{"formula": "monoclinic AlTaN₂O", "sg": "No. 12", "case": "(001) plane strained biaxially by +1.6%", "xc": "DFT (PBEsol)", "longest distance from O to its first shell of neighbours [Å]": 1.987, "strain normal to the (001) plane [%]": -0.706}
{"formula": "orthorhombic Mg₃ZnO₄", "sg": "No. 25", "case": "(010) plane strained biaxially by +0.75%", "xc": "DFT (PBEsol)", "longest distance from O to its first shell of neighbours [Å]": 2.104, "strain normal to the (010) plane [%]": -0.546}